Computed values

compound  space group  case  method  remark  work function [eV]
tetragonal Rh2InSn(100) surface  I4/mmm  8.7 Å film  DFT-HSE06  -  4.6
tetragonal Hf2CrIn(110) surface  P4/mmm  4.6 Å film  DFT-HSE06  doubtful: the cells may be in different spin or electronic states, so their differences needn't come from the stated change  4.2
orthorhombic WIr2Al8(001) surface  Immm  16.5 Å film  r2SCAN+SOC  -  4.8
HfZr2S3Se3  -  As substitutional on S (AsS) in a sheet, 1 in 12  DFT-HSE06  doubtful  6.2
tetragonal Nb3Si2(101) surface  P4/mbm  7.7 Å film  DFT-PBEsol  -  3.9
Rb2NaNiF6  Fm-3m  (110) surface, 11.8 Å film  DFT-r2SCAN  -  6.3
BaIrO3  P63mc  (10-10) surface, 4.9 Å film  DFT-PBEsol  -  2.6
ScTe  P63/mmc  (11-20) surface, 4.1 Å film  DFT-HSE06  -  3.7
hexagonal Mg2InN(11-20) surface  P6_3/mmc  6.4 Å film  DFT-HSE06  doubtful: the cells may differ in a second way, such as a distortion that only some of them made, so their differences needn't come from the stated change  3.6
SrSc4Zn5  -  (110)-oriented film, about 7 Å thick (on the ordered crystal's own axes), with Na for the outermost Sr  DFT-PBEsol  -  3.7
CoPtPdNi  I-4m2  (100) surface, 7.5 Å film  DFT-PBEsol  -  5.2
tetragonal RuS  P4/nmm  two-dimensional crystal, 1 layer  HSE06+D3(BJ)  doubtful  4.9
tetragonal Cu2Bi2O2SSe  P4mm  two-dimensional crystal, 1 layer  SOGGA  doubtful  5.7
hexagonal LaC8(10-11) surface  P6/mmm  9.5 Å film  DFT (LDA)  -  2.3
tetragonal MoSn2O6(001) surface  P4_2/mnm  4.9 Å film  DFT-r2SCAN  -  5.4
orthorhombic YAsO(100) surface  Imm2  5.9 Å film  DFT-r2SCAN  doubtful: the cell's symmetry or starting geometry may have kept it from a lower structure  3.9
monoclinic TiV2Se6  C2/m  two-dimensional crystal, 2 layers  HSE06+D3(BJ)  -  5.9
MnCoNiSe3  -  Cl substitutional on Se (ClSe) (next to 2 Mn and 3 Ni) in a sheet, 1 in 18  DFT-r2SCAN  doubtful  5.3
Mg3Ir2Ag  -  (110)-oriented film, about 11 Å thick (on the ordered crystal's own axes)  DFT-HSE06  -  4.3
monoclinic KAgF5(100) surface  C2/m  12.7 Å film  DFT-HSE06  -  9.3
monoclinic CoPTe(001) surface  P2_1/c  11.5 Å film  BLYP  -  4.3
Ba2LaAg6  -  (10-10) film, about 7 Å thick ({11-20} on the underlying hexagonal axes), with Cd for the outermost Ag  DFT-r2SCAN  -  3.2
tetragonal RuPt5Pd4(110) surface  P4/mmm  7.7 Å film  DFT-PBEsol  -  5.4
hexagonal V5Cr(10-10) surface  P6_3/mmc  12.8 Å film  DFT-PBEsol  -  4.3